We ran PBEsol on HSE06 geometries on the complex formed by C substituting for O and F substituting for O in HfO2 [Pca21, no. 29] (charge +2, spin 1/2, on the O site with 3 Hf at a mean 2.10 Å and the O site with 3 Hf at a mean 2.10 Å, about C1 symmetry, nucleus: Hf with 6 O at 2.04 to 2.26 Å and 1 C at 2.47 Å, 2.47 Å from the atom with the most spin) (remark: the electron may be partly the host's own; the isotropic part lacks core polarization) and found that its isotropic hyperfine coupling constant of ¹⁷⁷Hf is 97.5 MHz and its axial part (A∥ − A_iso)/2 of the ¹⁷⁷Hf hyperfine tensor is 8.69 MHz.